DFT results

When a W dopant on a Hf site neighboring H in an interstitial position in monoclinic hafnium(IV) oxide (charge -1, C1 symmetry, local vibrational mode: the highest of 2, mainly a stretch of W-H) is calculated with r2SCAN, the anharmonic fundamental wavenumber (along this mode alone) is 2156 cm-1, the anharmonic first-overtone wavenumber is 4269 cm-1, the anharmonic fundamental wavenumber (with D in place of H) is 1539 cm-1, the anharmonic H/D wavenumber ratio is 1.401 and the anharmonic change of the wavenumber (from the harmonic one) is -2.0 %. We ran r2SCAN+rVV10//rev-vdW-DF2 on CNH on the (111) surface of iridium (remark: the same calculation in rev-vdW-DF2 missed its lab check) and found that its formation energy (against CH4(g), NH3(g) and H2(g)) is 1.61 eV. When the reaction O-H* + Hf(OiPr)4 → O-Hf(OiPr)3* + iPrOH (Hf(OiPr)4 = tetraisopropoxohafnium) at a full inhibitor layer of bis(dimethylamino)dimethylsilane (bound by SiMe2(NMe2)2 + H* → SiC4H12N* + C2H7N; 2.1 per nm²) on amorphous SiO2 surface bearing 4.1 OH groups per nm² (1.45 nm² cell) is calculated with rev-vdW-DF2//r2SCAN+rVV10 (remark: not checked against measurements; an unconfirmed saddle; one patch of a glass that a learned potential made; the slab has a lower form), the transition-state energy (relative to the separated reactants) is 0.08 eV, the activation barrier (from the adsorbed state) is 0.99 eV and the shift of the transition-state energy by the inhibitor (inhibited less uninhibited surface, each at its best site) is 1.25 eV. When tetrakis(dimethylamido)hafnium adsorbed on a full inhibitor layer of thiophene (bound by thiophene → C4H3S* + ½ H2; 4.7 per nm²), less one molecule per cell, on clean Cu(111) (1.48 nm² cell) is calculated with transition-state theory on r2SCAN+rVV10 (remark: not checked against measurements; with estimated vibrations), the Arrhenius activation energy of molecular desorption (250 °C) is 0.75 eV, the log10 of the prefactor of molecular desorption in s⁻¹ (250 °C) is 19.1, the log10 of the rate constant of molecular desorption in s⁻¹ (150 °C) is 10.1, the log10 of the rate constant of molecular desorption in s⁻¹ (250 °C) is 11.9 and the log10 of the rate constant of molecular desorption in s⁻¹ (350 °C) is 13.0. We ran PBEsol + spin-orbit coupling + Landauer transport on the Al-on-Ir point defect in the 52.2° asymmetric (3 -4 0)//(2 -11 10) Σ75 grain boundary of IrAl (CsCl structure) (lowest arrangement found, 2.98 antisite atoms per nm²) (remark: the same calculation in r2SCAN missed its lab check on pure metals' clean boundaries; includes any change in the boundary's own structure; a lower structure may exist; may not be converged) and found that its specific resistance added to the clean boundary's is -0.25 fΩ m². We ran r2SCAN+rVV10 on one Au atom on free-standing monolayer 1H-MoTe2 with two Te vacancies, one in each face and as close as they can be (where it lands) (remark: this method missed its lab check) and found that its distance from the sheet's mid-plane is 2.14 Å. When gaseous SiH2FI (name: fluoroiodosilane) is calculated with r2SCAN-D4//ωB97X-D3(BJ) (remark: not checked against measurements), the adiabatic electron affinity is 0.62 eV and the anion vertical detachment energy is 2.43 eV. When a Zn atom (bonded to 6 O; 3.48 Å from the defect) at an O vacancy (charge 0; the missing O was bonded to 2 In, 1 Ga and 1 Zn; nearest metals Zn at 1.8 Å, In at 1.8 Å, Ga at 2.3 Å, In at 2.6 Å and Zn at 3.3 Å) in amorphous InGaZnO_x (In/Ga/Zn molar ratio 1/3/6) is calculated with r2SCAN (remark: such values missed their lab check; a learned potential made the glass; it may ionize in a larger cell; the sign means little, as η is near 1), the quadrupole coupling C_Q of ⁶⁷Zn is -20.2 MHz and the field-gradient asymmetry η is 0.93. When MoF5 + SiH2Cl2 → MoClF4 + SiH2ClF (gas-phase ligand exchange) is calculated with transition-state theory with Eckart tunneling on CCSD(T)//ωB97X-D3(BJ) (remark: not checked against measurements; its basis overbinds saddles with such heavy atoms, so the barrier is probably too low), the log10 of the rate constant in cm³ molecule⁻¹ s⁻¹ (100 °C, high-pressure limit) is -17.2, the log10 of the rate constant in cm³ molecule⁻¹ s⁻¹ (200 °C, high-pressure limit) is -16.7, the log10 of the rate constant in cm³ molecule⁻¹ s⁻¹ (300 °C, high-pressure limit) is -16.4 and the log10 of the rate constant in cm³ molecule⁻¹ s⁻¹ (400 °C, high-pressure limit) is -16.2. We ran scalar-relativistic Hartree-Fock on the H + W system (two neutral atoms in free space) (lowest electronic state found, head-on collision, by centre-of-mass energy) (remark: not checked against measurements) and found that its distance of closest approach (at 300 eV) is 0.3691 Å, its distance of closest approach (at 1000 eV) is 0.2223 Å and its distance of closest approach (at 3000 eV) is 0.1287 Å. When the reaction [C6H17N2Si]* + Mo(MeCp)(CO)2(NO) → [C6H17N2Si]Mo(MeCp)(CO)(NO)* + CO (Mo(MeCp)(CO)2(NO) = dicarbonyl(methylcyclopentadienyl)(nitrosyl)molybdenum) at a full inhibitor layer of bis(dimethylamino)dimethylsilane (bound by SiMe2(NMe2)2 → SiC6H17N2* + ½ H2; 2.0 per nm²) on clean Mo(110) (1.54 nm² cell) is calculated with r2SCAN+rVV10 (remark: not checked against measurements; the separated products may be too high), the reaction energy (from the separated reactants to the separated products) is 1.14 eV. When one impact of a neutral 25 eV Ar atom on rearranged form of amorphous Si3N4 with F and NH (incident along the normal, aimed at a point 0.1 Å from the highest Si atom, on a line that passes 0.69 Å from F 0.6 Å above the top and 0.10 Å from Si 0.8 Å below the top, slab at 0 K, at the moment of the greatest force on the projectile) is calculated with r2SCAN (remark: not checked against measurements; one trajectory, not a mean; a learned potential made the glass), the potential energy (relative to the slab at rest and the projectile far away) is 7.79 eV. When the decomposition of surface-bound SiHCH3 to surface-bound CH3 and SiH on silicon-terminated tetragonal MoSi2(112) is calculated with rev-vdW-DF2 (remark: this method missed its lab check), the activation barrier from the adsorbed reactant is 1.03 eV. When substitutional W at an inner N site in a freestanding WSi2N4 monolayer is calculated with rev-vdW-DF2 (remark: such values missed their lab check), the transition level above valence band (+1/0) is 0.19 eV, the transition level below conduction band (+1/0) is 1.89 eV, the transition level relative to the vacuum level (+1/0) is -5.15 eV, the transition level above valence band (0/-1) is 1.39 eV, the transition level below conduction band (0/-1) is 0.69 eV and the transition level relative to the vacuum level (0/-1) is -3.96 eV. When the gas-phase reaction Sb(OiPr)3 + NH3 → Sb(NH2)(OiPr)2 + iPrOH is calculated with PBE0-D3(BJ), the magnitude of the transition state's imaginary frequency is 707 cm-1, the N-H distance in the transition state (breaking bond) is 1.176 Å, the Sb-O distance in the transition state (breaking bond) is 2.350 Å, the O-H distance in the transition state (forming bond) is 1.321 Å and the Sb-N distance in the transition state (forming bond) is 2.159 Å. We ran rev-vdW-DF2 on the surface reaction SiHOH_ads → OH_ads + SiH_ads over Ru(0001) (remark: the barrier may be far too high, as the path may not begin at the reactant's lowest pose) and found that its O-Si distance in the transition state (breaking bond) is 2.41 Å, its magnitude of the transition state's imaginary frequency (rigid slab) is 51 cm-1, its net Bader charge on the adsorbate in the transition state is 0.07 e and its zero-point correction to the forward barrier is 0.01 eV.